First-principles data

monoclinic ordered CaHf$_{0.5}$Zr$_{0.5}$O$_3$ (C2/m, monoclinic) / r2SCAN+D3(BJ) / harmonic mean of the directional hole effective masses: 0.959 m_e / alloy formation enthalpy from the Cmcm parent compounds CaZrO$_3$ and CaHfO$_3$: 0.345 meV atom⁻¹